Computed values

1. rhombohedral Al9LaCa2 (No. 166), magnesium substitutional on calcium, site fraction 1/8: r²SCAN+SOC (remark: doubtful: it includes the strain energy of another functional's geometry) substitution energy 1.12 eV
2. Cr2B (Fddd), (010) surface, 3.6 Å film: LDA (remark: doubtful: it includes the strain energy of another functional's geometry) γ_surf 3.93 J m-2
3. tetragonal Cu2Ge (No. 129): GGA-PBEsol volume per atom 13.5 Å^3/atom
4. trigonal In3RhLa3Si2 (No. 157), lead substitutional on indium, site fraction 1/9: AM05 (remark: doubtful: it includes the strain energy of another functional's geometry) substitution energy 0.53 eV